Simulation summary

According to DFT (PBE), cubic spinel zinc indate (remark: doubtful) has a directionally averaged hole effective mass (harmonic mean) of 1.682 m₀.
At the DFT-LDA level, ZnCdGeO4 (Imma) (remark: doubtful) shows a directionally averaged hole effective mass (harmonic mean) of 3.008 m₀.
At the r2SCAN meta-GGA level, ZrTiO4 (Cmmm) shows a directionally averaged hole effective mass (harmonic mean) of 2.049 m₀.
At the rev-vdW-DF2 level, silicon carbide (P-6m2) (+2.4% equibiaxial strain in (0001)) (remark: doubtful) shows a directionally averaged hole effective mass (harmonic mean) of 0.717 m₀. Experiment gives unstrained SiC (phase not stated) a hole mass of 1 m_e (mean value).
At the DFT (PBE) level, SnHf2SiO8 (I-4m2) (-1.5% equibiaxial strain in (001)) (remark: doubtful) shows a directionally averaged hole effective mass (harmonic mean) of 1.484 m₀.
At the GLLB-SC level, Ga3PAs2 (P3m1) (at a pressure of 2 GPa) shows a directionally averaged hole effective mass (harmonic mean) of 0.178 m₀.
According to DFT (PBE), Ba2SnTiO6 (P4/mmm) (-3% biaxial strain in the (001) plane, other dimensions held) (remark: doubtful) has a directionally averaged hole effective mass (harmonic mean) of 1.323 m₀ and a strain-induced change in total energy of 31.19 meV per atom.
At the DFT-LDA level, AgH4YO4 (P2/m) (remark: doubtful) shows a directionally averaged hole effective mass (harmonic mean) of 2.254 m₀.